Simulation summary

RPBE on r2SCAN+rVV10 geometries run on a shorted capacitor of polar (Pca21) Hf0.5Zr0.5O2 (001) between W(001) electrodes, 8 cation planes thick, ordered alloy, bcc W strained to fit the film, abrupt single-domain model, polarization counted from cubic fluorite (remark: not checked against measurements; the electrode is strained by up to 5.2%) finished: out-of-plane electric field in the film (negative if it opposes the polarization) = 1.7 MV/cm
r2SCAN+rVV10 run on ferroelectric Pca2_1 ZrO2(001) film sandwiched between W(110) electrodes under short-circuit conditions, thickness 8 cation planes, bcc W matched in-plane to the film, ideal abrupt single-domain model, P measured from the cubic fluorite reference, per outermost cation at the top interface 1/2 O taken out and 1/2 N put in, P directed at the top interface (remark: not checked against measurements) finished: out-of-plane electric field in the film (negative if it opposes the polarization) = -1.1 MV/cm
PBEsol on r2SCAN+rVV10 geometries run on ferroelectric orthorhombic (Pca2_1) Hf0.5Zr0.5O2(111) sandwiched between short-circuited Pt(111) electrodes, 6 cation planes thick, ordered alloy, fcc Pt strained to fit the film, abrupt single-domain model, polarization counted from cubic fluorite, with 1/2 O added and 1/2 H added for each outermost cation at its top interface, polarized away from the top interface (remark: not checked against measurements; an electrode reconstructed) finished: out-of-plane electric field in the film (negative if it opposes the polarization) = -3.4 MV/cm
TASK on r2SCAN+rVV10 geometries run on a shorted capacitor of polar (Pca21) HfO2 (001) between Nb(110) electrodes, 8 cation planes thick, bcc Nb strained to fit the film, abrupt single-domain model, polarization counted from cubic fluorite (remark: not checked against measurements) finished: out-of-plane electric field in the film (negative if it opposes the polarization) = 2.8 MV/cm